r2SCAN meta-GGA run on low quartz (silica), pair made of S incorporated on the O sublattice and a vacancy on the Si sublattice finished: (+2/0) transition level above the valence band = 2.93 eV, (0/−2) transition level above the valence band = 4.50 eV
HSE06 hybrid DFT run on cubic ZIS in Fd-3m, vacancy on the In sublattice (remark: further charges may be stable) finished: (+3/+1) transition level above the valence band = 0.61 eV, (+3/+1) transition level below the conduction band = 1.75 eV, (+1/−1) transition level above the valence band = 1.36 eV, (+1/−1) transition level below the conduction band = 1.00 eV, (−1/−3) transition level above the valence band = 1.66 eV, (−1/−3) transition level below the conduction band = 0.70 eV
HSE06 hybrid DFT run on strontium thioaluminate (SrAl2S4) in Fddd, interstitial H atom finished: (+1/−1) transition level above the valence band = 2.46 eV, (+1/−1) transition level below the conduction band = 2.35 eV
HSE06 hybrid DFT run on Cu2CdSiSeS3 in Cm, Mg on Cu's site finished: (+1/0) donor level above the valence band = 2.06 eV, (+1/0) donor level below the conduction band = 0.03 eV
HSE06 hybrid DFT run on CuAu-type In0.5Ga0.5As, pair made of S incorporated on the As sublattice and a vacancy on the As sublattice, ordered arrangement of the alloy atoms finished: (+2/0) transition level above the valence band = 0.59 eV, (+2/0) transition level below the conduction band = 0.04 eV
HSE06 hybrid DFT run on monoclinic hafnia in P21/c, interstitial Mo atom (remark: further charges may be stable) finished: (+3/+2) triple donor level above the valence band = 2.79 eV, (+3/+2) triple donor level below the conduction band = 2.92 eV, (+2/+1) double donor level above the valence band = 3.38 eV, (+2/+1) double donor level below the conduction band = 2.34 eV, (+1/0) donor level above the valence band = 4.37 eV, (+1/0) donor level below the conduction band = 1.35 eV
HSE06 hybrid DFT run on ordered AgAlTe0.5Se1.5 in C2, interstitial H atom finished: (+1/−1) transition level above the valence band = 1.24 eV, (+1/−1) transition level below the conduction band = 0.95 eV
PBE0 run on wurtzite aluminum nitride in P63mc, pair made of Ge incorporated on the Al sublattice and Zr incorporated on the Al sublattice (remark: the host may rearrange around Ge_Al–Zr_Al(-2)) finished: (−1/−2) double acceptor level above the valence band = 5.66 eV
HSE06 hybrid DFT run on Ag2HgSnTe2S2 in C2, Sr incorporated on the Ag sublattice finished: (+1/0) donor level above the valence band = 0.65 eV, (+1/0) donor level below the conduction band = 0.00 eV
DD-RSH-CAM run on 2H-tungsten disulfide in P63/mmc, interstitial C atom finished: (0/−1) acceptor level above the valence band = 0.80 eV, (0/−1) acceptor level below the conduction band = 0.82 eV, (−1/−2) double acceptor level above the valence band = 1.36 eV, (−1/−2) double acceptor level below the conduction band = 0.26 eV
HSE06 hybrid DFT run on CdZn4Se5 in I-4m2, Li on Zn's site, site 4e at 0 0 0.39 finished: (0/−1) acceptor level above the valence band = 0.08 eV, (0/−1) acceptor level below the conduction band = 2.03 eV
HSE06 hybrid DFT run on alpha-Al2O3 in R-3c, interstitial Ni finished: (+3/+2) triple donor level above the valence band = 0.41 eV, (+3/+2) triple donor level below the conduction band = 7.68 eV, (+2/+1) double donor level above the valence band = 4.50 eV, (+2/+1) double donor level below the conduction band = 3.60 eV, (+1/0) donor level above the valence band = 6.19 eV, (+1/0) donor level below the conduction band = 1.90 eV